Simulation summary

- adsorbate-free Nb (110) facet, Cl atom (bonded to 3 Nb of the surface) of the adsorbed product of the step MoCl5 → MoCl4* + Cl*, coverage = 0.81/nm2: r2SCAN+rVV10 (remark: the product may have lower forms) distance from Cl to the nearest surface Nb atom 2.57 Å, d_max(Cl–Nb) to the surface 2.64 Å, z coordinate relative to the highest non-hydrogen atom of the slab without adsorbate 2.0 Å